SrNiRh (Imma, #74) by r2SCAN meta-GGA => number of electrons in occupied 3d states per Ni atom 8.9, DOS-weighted average of E − E_F over occupied Ni 3d states -1.53 eV, number of electrons in occupied 4d states per Rh atom 8.7, DOS-weighted average of E − E_F over occupied Rh 4d states -1.98 eV
Fe6OF11 (Cm, #8) by r2SCAN+U => number of electrons in occupied 3d states per Fe atom 6.1, DOS-weighted average of E − E_VBM over occupied Fe 3d states -3.89 eV, number of electrons in occupied 2p states per O atom 5.2, DOS-weighted average of E − E_VBM over occupied O 2p states -3.31 eV, number of electrons in occupied 2p states per F atom 5.7, DOS-weighted average of E − E_VBM over occupied F 2p states -5.68 eV
Am2AlH7 (C2/c, #15) by r2SCAN meta-GGA => number of electrons in occupied 6d states per Am atom 1.7, DOS-weighted average of E − E_VBM over occupied Am 6d states -4.97 eV, number of electrons in occupied 5f states per Am atom 6.8, DOS-weighted average of E − E_VBM over occupied Am 5f states -0.74 eV, number of electrons in occupied 3p states per Al atom 1.7, DOS-weighted average of E − E_VBM over occupied Al 3p states -5.98 eV
Ca2Hf3S8 (C2/m, #12) by r2SCAN meta-GGA => number of electrons in occupied 5d states per Hf atom 2.6, number of electrons in occupied 3p states per S atom 4.9, DOS-weighted average of E − E_VBM over occupied S 3p states -2.04 eV
Nb3PdAu (I4mm, #107) by r2SCAN meta-GGA => number of electrons in occupied 4d states per Nb atom 4.2, DOS-weighted average of E − E_F over occupied Nb 4d states -2.01 eV, number of electrons in occupied 4d states per Pd atom 9.2, DOS-weighted average of E − E_F over occupied Pd 4d states -3.35 eV, number of electrons in occupied 5d states per Au atom 9.5, DOS-weighted average of E − E_F over occupied Au 5d states -5.14 eV
Nb2S (P4/nmm, #129) by r2SCAN+rVV10 => number of electrons in occupied 4d states per Nb atom 4.2, DOS-weighted average of E − E_F over occupied Nb 4d states -2.45 eV, number of electrons in occupied 3p states per S atom 4.4, DOS-weighted average of E − E_F over occupied S 3p states -5.41 eV
Cu2MgGaS4 (I-42m) by r2SCAN meta-GGA => number of electrons in occupied 3d states per Cu atom 9.6, DOS-weighted average of E − E_F over occupied Cu 3d states -1.98 eV, number of electrons in occupied 4s states per Ga atom 1.0, DOS-weighted average of E − E_F over occupied Ga 4s states -8.30 eV, number of electrons in occupied 4p states per Ga atom 1.7, number of electrons in occupied 3p states per S atom 4.9
ZnAlON (Pmc21) by r2SCAN meta-GGA => number of electrons in occupied 2p states per N atom 4.8, DOS-weighted average of E − E_VBM over occupied N 2p states -2.97 eV
SrAl3Ge (I4mm, #107) by r2SCAN meta-GGA => number of electrons in occupied 3p states per Al atom 2.2, DOS-weighted average of E − E_F over occupied Al 3p states -3.73 eV, number of electrons in occupied 4s states per Ge atom 1.4, DOS-weighted average of E − E_F over occupied Ge 4s states -9.08 eV, number of electrons in occupied 4p states per Ge atom 3.2, DOS-weighted average of E − E_F over occupied Ge 4p states -3.57 eV
BaRhBiAs (P4/nmm, #129) by r2SCAN+rVV10 => number of electrons in occupied 6p states per Bi atom 3.7, DOS-weighted average of E − E_F over occupied Bi 6p states -2.32 eV, number of electrons in occupied 4s states per As atom 1.7, DOS-weighted average of E − E_F over occupied As 4s states -11.73 eV, number of electrons in occupied 4p states per As atom 3.8, DOS-weighted average of E − E_F over occupied As 4p states -3.91 eV
TlCoHfS3 (P21/m) by r2SCAN meta-GGA => number of electrons in occupied 6s states per Tl atom 1.9, DOS-weighted average of E − E_VBM over occupied Tl 6s states -5.31 eV, number of electrons in occupied 6p states per Tl atom 0.9, number of electrons in occupied 3d states per Co atom 7.7, DOS-weighted average of E − E_VBM over occupied Co 3d states -2.25 eV, number of electrons in occupied 5d states per Hf atom 2.8
Bi4V2O11 (P2_1/c, #14) by r2SCAN meta-GGA => number of electrons in occupied 6s states per Bi atom 1.8, DOS-weighted average of E − E_VBM over occupied Bi 6s states -7.84 eV, number of electrons in occupied 6p states per Bi atom 1.3, DOS-weighted average of E − E_VBM over occupied Bi 6p states -3.35 eV, number of electrons in occupied 3d states per V atom 2.9, DOS-weighted average of E − E_VBM over occupied V 3d states -3.52 eV
LaNiCuIn2 (P4/nmm, #129) by r2SCAN meta-GGA => number of electrons in occupied 5d states per La atom 2.1, DOS-weighted average of E − E_F over occupied La 5d states -2.09 eV, number of electrons in occupied 4f states per La atom 0.1, DOS-weighted average of E − E_F over occupied La 4f states -1.46 eV, number of electrons in occupied 3d states per Ni atom 8.9, DOS-weighted average of E − E_F over occupied Ni 3d states -1.50 eV
C16H30Cl4N4O2U (P-1, #2) by r2SCAN+rVV10 => number of electrons in occupied 3p states per Cl atom 5.5, DOS-weighted average of E − E_VBM over occupied Cl 3p states -1.03 eV
Sc2Rh5GaB2 (P4/mbm, #127) by r2SCAN meta-GGA => number of electrons in occupied 3d states per Sc atom 1.7, DOS-weighted average of E − E_F over occupied Sc 3d states -2.82 eV, number of electrons in occupied 4d states per Rh atom 8.3, DOS-weighted average of E − E_F over occupied Rh 4d states -3.18 eV, number of electrons in occupied 4s states per Ga atom 1.1, DOS-weighted average of E − E_F over occupied Ga 4s states -7.41 eV
Pu5Os3 (I4/mcm) by r2SCAN meta-GGA => number of electrons in occupied 6d states per Pu atom 2.3, DOS-weighted average of E − E_F over occupied Pu 6d states -2.55 eV, number of electrons in occupied 5f states per Pu atom 5.3, DOS-weighted average of E − E_F over occupied Pu 5f states -1.16 eV, number of electrons in occupied 5d states per Os atom 6.8, DOS-weighted average of E − E_F over occupied Os 5d states -2.39 eV